Simulation summary

| Compound | Space group | System | Method | Remark | Result |
|---|---|---|---|---|---|
| amorphous InGaZnO_x (In/Ga/Zn molar ratio 3/1/1) | - | Ga atom (bonded to 6 O; to 5 O without the defect; 2.40 Å from the defect) at interstitial H (charge +1; as a hydroxyl; nearest metals Ga at 2.4 Å, Zn at 2.4 Å, Zn at 2.7 Å, In at 3.0 Å and In at 3.2 Å) | HSE06 on r²SCAN geometries | such values missed their lab check; a learned potential made the glass | quadrupole coupling C_Q of ⁷¹Ga -7.6 MHz |
| La2Si2O7 glass | - | reaction Si-O + CH3OH → Si-OCH3 + H-O of one molecule with one Si-O bond, attack at the Si of one SiO4 unit, 1.66 Å bond taken as typical, leaving O shared by 2 Si with a bridging angle of 118° | PBE0-D3(BJ) on r²SCAN+rVV10 geometries | the same calculation in r2SCAN+rVV10 missed its lab check on reaction energies; a learned potential made the glass; other bonds change too; the search is unsure in glasses with a metal | reaction energy (from the free gas and the empty glass, negative if favourable) 0.84 eV |
| Al-decorated Σ7(321)/[-111] STGB in fcc-Ir | - | areal solute density 1.21 atoms/nm² | r2SCAN meta-GGA | this method missed its lab check | segregation energy from its most stable site in bulk Ir (negative if bound) (most stable site) -0.08 eV |
| diffusion of the interstitial C along the coincidence interface of tetragonal WSi2(110) with Ta-terminated WC-type TaN(0001) | - | 4:9 surface unit cells, twist angle 0.2°, in-plane strain in TaN of 3.1% and 2.3% | DFT (PBEsol) | the same calculation in r2SCAN missed its lab check; an idealized interface | migration barrier (along [-111]) 1.97 eV; migration barrier (in the plane, perpendicular to [-111]) 2.26 eV; migration barrier in the easiest direction minus the bulk's 1.05 eV; migration barrier in the easiest direction minus the bulk's, plus the segregation energy -3.15 eV |
| (101)-oriented alpha-cristobalite SiO2 with 4.9 Q3 Si-OH surface sites per nm² | - | band of the antisymmetric Si-C stretch of CH3 bonded to Si (mixed with the rock of CH3 bonded to Si; 2 modes per cell) at the reacting site before the step O-SiMe3* + AlCl3 → O-AlCl2* + SiMe3Cl (earlier: SiMe3(NMe2) binds at O-H and loses NMe2 as HNMe2), slab model with a cell area of 1.6 nm² | DFT (PBEsol) | not checked against measurements; less sure, as it couples to atoms that were held; rough, from few k-points | infrared intensity (per cell, summed over both in-plane directions) 140 km/mol |
| gaseous CoCl2(thf) | - | name: dichloro(tetrahydrofuran)cobalt | ωB97M-V//ωB97X-D3(BJ) | not checked against measurements | vertical ionization energy 9.48 eV; adiabatic ionization energy 9.00 eV; vertical electron affinity 1.23 eV; adiabatic electron affinity (the anion is in loosely held pieces) 1.83 eV; anion vertical detachment energy (the anion is in loosely held pieces) 2.98 eV |
| non-crystalline In-Ga oxide of metal composition In:Ga = 1:2 | - | In atom (with a share of the trapped electrons; neighbours O at 2.06, 2.13, 2.15 and 2.45 Å; nearest metal Ga at 2.82 Å; 1.82 Å from the defect) at an O vacancy (charge 0; the missing O was bonded to 2 In and 2 Ga; nearest metals Ga at 1.5 Å, In at 1.8 Å, In at 2.2 Å, Ga at 2.5 Å and Ga at 3.7 Å) | HSE06 on r²SCAN geometries | such values missed their lab check, which had only other elements; a learned potential made the glass | quadrupole coupling C_Q of ¹¹⁵In 376 MHz; field-gradient asymmetry η 0.64 |
| non-crystalline Ga-Zn oxide of metal composition Ga:Zn = 2:1 | - | O atom (neighbours Ga at 1.83 Å (which has 4 O), Ga at 1.89 Å (5 O), Zn at 1.94 Å (4 O)), defect-free, melt-quenched sample 6, broadened by 1 eV, energy scale aligned to the experimental peak of ZnO | r²SCAN with half a core hole | such values missed their lab check; a learned potential made the glass | onset of the O K-edge absorption (where the cross-section reaches 0.25 Mb) 532.89 eV; centroid of the O K-edge absorption (over 528 to 548 eV) 539.21 eV; peak energy of the O K-edge absorption (1st of 4 peaks) 534.9 eV; peak energy of the O K-edge absorption (2nd of 4 peaks) 536.4 eV; peak energy of the O K-edge absorption (3rd of 4 peaks) 538.4 eV; peak energy of the O K-edge absorption (4th of 4 peaks) 544.4 eV |
| H2_ads → 2 H_ads on Ru(0001) (CH2CHCH2 precoverage = 2.9 nm⁻²) | - | periodic surface cell of 1.02 square nanometres | harmonic transition-state theory on r²SCAN+rVV10//rev-vdW-DF2 | the same calculation in rev-vdW-DF2 missed its lab check on clean surfaces' barriers | log10 of the backward rate constant in s⁻¹ (300 °C, per site at unit coverages) 5.9; log10 of the reaction probability per collision from the gas (300 °C, if the layer doesn't block it) 0.0 |
| HCHO(a) → HCO(a) + H(a) on the Al-terminated (100) face of NiAl | - | - | harmonic transition-state theory on RPBE//rev-vdW-DF2 | - | log10 of the forward rate constant in s⁻¹ (200 °C) 6.6; log10 of the forward rate constant in s⁻¹ (300 °C) 7.8; log10 of the forward rate constant in s⁻¹ (400 °C) 8.6; log10 of the backward rate constant in s⁻¹ (300 °C, per site at unit coverages) 4.6; log10 of the reaction probability per collision from the gas (300 °C) 0.0 |
| beta-Ga2O3 | C2/m | cerium dopant on a gallium site, octahedral Ga site, +1 charge state, free-carrier scattering neglected, directionally averaged | PBEsol (partly with r²SCAN force constants) + T-matrix and Boltzmann transport | the same calculation in r2SCAN missed its lab check on dopants that give free carriers; the defect's scattering is probably a little low | threshold defect concentration (lowering the lattice thermal conductivity at 300 K by 10%) 1.8e+19 cm⁻³; threshold defect concentration (lowering the lattice thermal conductivity at 300 K by 50%) 3.6e+20 cm⁻³ |
| the product complex of the gas-phase ligand exchange Ga(CH3)3 + SiF4 → Ga(CH3)2F + SiF3CH3 | - | singlet | r²SCAN-D4//ωB97X-D3(BJ) | not checked against measurements | enthalpy at 298 K relative to the separated reactants -41.4 kJ/mol |
| WSi2 | I4/mmm | V on Si's site | PBEsol on r²SCAN geometries | not checked against measurements; may not be converged with the cell's size | solution energy (against bulk V and bulk Si) 2.09 eV |
| AlAs | F-43m | copper interstitial at the Al-core 30-degree Shockley partial, Burgers vector 1/6⟨112⟩, line along ⟨110⟩, glide plane (111), core structure: glide set, with its core atoms paired along the line, one defect per 16.1 Å of line | r2SCAN meta-GGA | - | distance from Cu to its nearest atom (at the core, charge +1) 2.37 Å; Löwdin charge of Cu (at the core, charge +1) 0.80 e; distance of its best site from the core's centre (charge +1) 1.4 Å; excess Voronoi volume of its best site in the clean core (charge +1) 3.6 % |
| H loss from adsorbed NH3 to give NH2* and H* on Rh(211) after preadsorption of 1.7 C5H5 per nm² | - | periodic surface cell of 1.78 square nanometres | harmonic transition-state theory on optB88-vdW//rev-vdW-DF2 | the same calculation in rev-vdW-DF2 missed its lab check on clean surfaces' barriers; the search may have missed a lower arrangement of the layer; any barrier to entering the layer is left out | log10 of the reaction probability per collision from the gas (300 °C, if the layer doesn't block it) -1.1 |
| interstitial H near the orthorhombic Hf0.5Zr0.5O2(100)/amorphous SiO2 interface | - | 6.2 Å into the orthorhombic Hf0.5Zr0.5O2 from interface 2, bonded to 1 O at charge +1, bonded to 1 Hf + 1 Zr at charge -1, Fermi level at the VBM of orthorhombic Hf0.5Zr0.5O2, against H2 molecules | HISS | one site in one model; the H stays a proton, with its electrons on the stack's own atoms; not checked against measurements | formation energy (charge 0) 2.68 eV |